Si-site Ru at the commensurate MoSi2(110)/TaN(0001) heterointerface, with tetragonal MoSi2 and Ta-terminated TaN of WC type, 1 solute per 0.71 nm², 4:9 surface unit cell match, twist angle 0.1°, TaN strain 2.8% and 2.5%
functional: r2SCAN
remark: this method missed its lab check; an idealized interface, with no sites tried inside the TaN; may not be fully relaxed; the host has moments that may be an artifact; the conductor would break within itself first
change in Griffith work of interfacial separation per solute atom (Rice-Wang, negative if embrittling), solute on the TaN fracture surface: 0.25 eV
solute-induced change in the work of separation per unit area, with the solute left on the TaN fracture surface: 0.06 J/m2

Ar solute at the Σ17 (530)[001] symmetrical tilt GB in bcc Mo, one segregated atom for every 0.87 nm² of boundary
functional: r2SCAN
remark: only its sign was checked against measurements
Rice-Wang embrittlement energy per solute atom, signed negative for embrittlers and positive for cohesion enhancers, solute at its lowest-energy site on either fracture surface: -6.56 eV
change in the Griffith work of interfacial separation due to the solute (most stable site on either fracture surface): -1.21 J/m2

F at the Σ11 (113)[1-10] symmetric tilt grain boundary in fcc Au, one solute atom per 0.71 nm²
functional: RPBE
remark: only its sign in r2SCAN was checked against measurements
Rice-Wang embrittlement energy per solute atom, signed negative for embrittlers and positive for cohesion enhancers, solute at its lowest-energy site on either fracture surface: -1.07 eV